First-principles data

The (111) surface of Hf6InSb (Pm-3) was studied in DFT (r2SCAN), where its work function equals 3.6 eV.
Within G0W0 with spin-orbit coupling, rhombohedral HfPtS4 (#166) is found to have a calculated band gap of 1.8 eV.
Within DFT (r2SCAN), orthorhombic AlLaN2 (#33) is found to have a net moment of 0.0 μB/atom.
orthorhombic IrOsBaB2 (#66) was studied in r2SCAN, with independent particles, where its film's extinction coefficient k at 248 nm equals 1.53 and its film's refractive index n at 248 nm equals 2.58.